With r²SCAN, we obtain for a Ga atom (neighbours O at 1.86, 1.88 and 1.95 Å; nearest metal Zn at 2.93 Å; 1.71 Å from the defect) with the most spin in its sphere at an O vacancy with one H 2.1 Å away (charge 0; as H on metal; the missing O was bonded to 1 Ga and 3 Zn; the metals nearest to the vacant site are Ga at 1.7 Å, Zn at 2.1 Å, Zn at 2.4 Å, Zn at 2.4 Å and Zn at 3.3 Å) in amorphous Ga-Zn oxide (Ga:Zn = 1:2) (remark: a learned potential made the glass; it may ionize in a larger cell; this form is never the stable one in HSE06) a s-orbital spin population in the atom's PAW sphere of 0.141 electrons, a p spin population ρ_p inside the atom's PAW sphere of 0.096 electrons and a d-projected spin population within the atomic PAW sphere of 0.003 electrons.

With HSE06 on r²SCAN geometries, we obtain for an H atom (neighbours Zn at 1.64 Å (which has 3 O), Zn at 1.80 Å (3 O); nearest O at 2.85 and 2.92 Å) at an O vacancy holding one H (charge 0; as H on metal; the missing O was bonded to 1 In and 3 Zn; nearest metals Zn at 1.8 Å, Zn at 2.3 Å, Zn at 2.3 Å, In at 3.1 Å and Zn at 3.6 Å) in a-In–Ga–Zn–O with cation ratio In:Ga:Zn = 2:1:2 (remark: a learned potential made the glass; this form is never the stable one in HSE06) a s-orbital spin population in the atom's PAW sphere of 0.016 electrons.

With LAK on r²SCAN geometries, we obtain for a Ga atom (neighbours O at 1.83, 1.85 and 1.85 Å; nearest metal Ga at 2.81 Å; 3.41 Å from the defect) with the most spin in its sphere at an O vacancy holding one H (charge 0; as H on metal; the missing O was bonded to 2 Ga and 1 Zn; nearest metals Ga at 1.6 Å, Zn at 1.8 Å, Ga at 3.0 Å, Zn at 3.3 Å and Ga at 3.4 Å) in non-crystalline Ga-Zn oxide of metal composition Ga:Zn = 2:1 (remark: a learned potential made the glass; this form is never the stable one in HSE06) a s-orbital spin population in the atom's PAW sphere of 0.076 electrons, a p spin population ρ_p inside the atom's PAW sphere of 0.093 electrons and a d-projected spin population within the atomic PAW sphere of 0.012 electrons.

With LAK on r²SCAN geometries, we obtain for an In atom (neighbours O at 2.13, 2.15, 2.15, 2.24, 2.29 and 2.50 Å; nearest metal Ga at 3.09 Å; 2.07 Å from the defect) at an O vacancy (charge +1; the missing O was bonded to 1 In, 1 Ga and 2 Zn; nearest metals Ga at 2.0 Å, In at 2.1 Å, Zn at 2.7 Å, Zn at 2.8 Å and In at 3.3 Å) in amorphous InGaZnO4 of low density (4.75 g/cm³) (remark: a learned potential made the glass; this form is never the stable one in HSE06) a s-orbital spin population in the atom's PAW sphere of 0.004 electrons, a p spin population ρ_p inside the atom's PAW sphere of 0.001 electrons and a d-projected spin population within the atomic PAW sphere of 0.001 electrons.

With HSE06 on r²SCAN geometries, we obtain for an In atom (neighbours O at 2.08, 2.10, 2.10, 2.17 and 2.38 Å; nearest metal Ga at 3.05 Å; 4.98 Å from the defect) at an O vacancy holding one H (charge 0; as H on metal; the missing O was bonded to 1 In and 2 Ga; nearest metals Ga at 1.8 Å, Ga at 2.2 Å, In at 2.2 Å, Ga at 2.9 Å and Ga at 3.3 Å) in non-crystalline In-Ga oxide of metal composition In:Ga = 1:5 (remark: a learned potential made the glass; it may ionize in a larger cell; this form is never the stable one in HSE06) a s-orbital spin population in the atom's PAW sphere of 0.006 electrons, a p spin population ρ_p inside the atom's PAW sphere of 0.003 electrons and a d-projected spin population within the atomic PAW sphere of 0.001 electrons.

Calculations on a Zn atom (neighbours O at 1.97, 2.00 and 2.02 Å; nearest metal Zn at 2.72 Å; 1.91 Å from the defect) with the most spin in its sphere at an O vacancy with one H 2.1 Å away (charge 0; as H on metal; the missing O was bonded to 4 Zn; the metals nearest to the vacant site are Zn at 1.9 Å, Zn at 2.0 Å, Zn at 2.1 Å, Zn at 2.4 Å and Zn at 2.7 Å) in non-crystalline In-Zn oxide of metal composition In:Zn = 1:5 with r²SCAN (remark: a learned potential made the glass; it may ionize in a larger cell; this form is never the stable one in HSE06) yield a s-orbital spin population in the atom's PAW sphere of 0.065 electrons, a p spin population ρ_p inside the atom's PAW sphere of 0.047 electrons and a d-projected spin population within the atomic PAW sphere of -0.001 electrons.

Calculations on an H atom (neighbours Zn at 1.77 Å (which has 4 O), In at 2.02 Å (5 O), In at 2.14 Å (4 O); nearest O at 2.35 and 2.55 Å) at an O vacancy with one H 3.1 Å away (charge 0; as H on metal; the missing O was bonded to 3 In and 1 Zn; the metals nearest to the vacant site are In at 1.8 Å, In at 2.2 Å, In at 2.2 Å, In at 3.4 Å and In at 3.5 Å) in non-crystalline In-Zn oxide of metal composition In:Zn = 2:1 with HSE06 on r²SCAN geometries (remark: a learned potential made the glass; the structure isn't a minimum in HSE06; this form is never the stable one in HSE06) yield a s-orbital spin population in the atom's PAW sphere of 0.028 electrons.

With LAK on r²SCAN geometries, we obtain for a Zn atom (neighbours O at 1.94, 1.98, 2.13 and 2.14 Å; nearest metal Zn at 2.65 Å; 5.09 Å from the defect) at an O vacancy holding one H (charge 0; as H on metal; the missing O was bonded to 2 Ga and 1 Zn; nearest metals Ga at 1.9 Å, Ga at 2.0 Å, Zn at 3.4 Å, Ga at 3.7 Å and Ga at 3.7 Å) in non-crystalline Ga-Zn oxide of metal composition Ga:Zn = 1:1 (remark: a learned potential made the glass; this form is never the stable one in HSE06) a s-orbital spin population in the atom's PAW sphere of 0.023 electrons, a p spin population ρ_p inside the atom's PAW sphere of 0.026 electrons and a d-projected spin population within the atomic PAW sphere of 0.016 electrons.

With HSE06 on r²SCAN geometries, we obtain for an In atom (neighbours O at 2.07, 2.12, 2.15, 2.16 and 2.44 Å; H at 2.07 Å; nearest metal Zn at 3.00 Å; 2.07 Å from the defect) at an O vacancy with one H 2.3 Å away (charge 0; as H on metal; the missing O was bonded to 2 In and 1 Ga; the metals nearest to the vacant site are Ga at 1.7 Å, In at 1.8 Å, In at 2.5 Å, Ga at 2.9 Å and Zn at 3.1 Å) in amorphous In-Ga-Zn oxide (In:Ga:Zn = 2:3:1) (remark: a learned potential made the glass; this form is never the stable one in HSE06) a s-orbital spin population in the atom's PAW sphere of 0.013 electrons, a p spin population ρ_p inside the atom's PAW sphere of 0.018 electrons and a d-projected spin population within the atomic PAW sphere of 0.010 electrons.

With HSE06 on r²SCAN geometries, we obtain for an H atom (neighbours Zn at 1.73 Å (which has 4 O), In at 2.03 Å (5 O); nearest O at 2.66 and 2.68 Å) at an O vacancy holding one H (charge 0; as H on metal; the missing O was bonded to 3 In and 1 Zn; nearest metals Zn at 2.3 Å, In at 2.3 Å, In at 2.3 Å, In at 2.6 Å and In at 3.0 Å) in a-In–Ga–Zn–O with cation ratio In:Ga:Zn = 1:3:6 (remark: a learned potential made the glass; it may ionize in a larger cell; this form is never the stable one in HSE06) a s-orbital spin population in the atom's PAW sphere of 0.015 electrons.

Calculations on a Ga atom (neighbours O at 1.85, 1.85 and 2.03 Å; nearest metal In at 3.17 Å; 3.23 Å from the defect) with the most spin in its sphere at an O vacancy holding one H (charge 0; as H on metal; the missing O was bonded to 2 In and 2 Zn; nearest metals Zn at 1.8 Å, In at 2.1 Å, Zn at 2.5 Å, In at 2.5 Å and Zn at 3.7 Å) in a-In–Ga–Zn–O with cation ratio In:Ga:Zn = 3:1:1 with HSE06 on r²SCAN geometries (remark: a learned potential made the glass; it may ionize in a larger cell; this form is never the stable one in HSE06) yield a s-orbital spin population in the atom's PAW sphere of 0.193 electrons, a p spin population ρ_p inside the atom's PAW sphere of 0.127 electrons and a d-projected spin population within the atomic PAW sphere of 0.004 electrons.

With LAK on r²SCAN geometries, we obtain for an In atom (neighbours O at 2.05, 2.12, 2.12 and 2.14 Å; nearest metal Ga at 2.97 Å; 1.92 Å from the defect) at an O vacancy with one H 3.2 Å away (charge 0; as H on metal; the missing O was bonded to 2 Ga and 1 Zn; the metals nearest to the vacant site are Ga at 1.8 Å, In at 1.9 Å, Zn at 1.9 Å, Ga at 3.2 Å and Ga at 3.3 Å) in a-In–Ga–Zn–O with cation ratio In:Ga:Zn = 2:1:1 (remark: a learned potential made the glass; this form is never the stable one in HSE06) a s-orbital spin population in the atom's PAW sphere of 0.024 electrons, a p spin population ρ_p inside the atom's PAW sphere of 0.037 electrons and a d-projected spin population within the atomic PAW sphere of 0.015 electrons.